Simulation summary

SrAl2Te4 (I422) by r²SCAN+rVV10 => calculated min. direct gap 1.95 eV
Sr3Ge2N2 (P21/m) by DFT (PBEsol) => net magnetic moment μ 0.00 μB/atom
Ca4BiAsI2 (R-3m) by DFT (PBEsol) => average volume per atom 32.0 Å³/atom
Cs₃KHBr₅ (P6₃/m, No. 176) by the Bethe-Salpeter equation (on r²SCAN's bands) => BSE binding energy of the lowest singlet exciton 0.949 eV, splitting between the lowest singlet and the lowest bright exciton 2 meV, energy difference ΔE between the first non-dark singlet state and the lowest singlet state 2 meV, total oscillator strength f_tot of the first bright exciton 3.96 per nm³, oscillator strength f of the lowest-energy bright exciton, maximized over light polarization 11.9 per nm³, singlet–triplet energy gap ΔEST 925.6 meV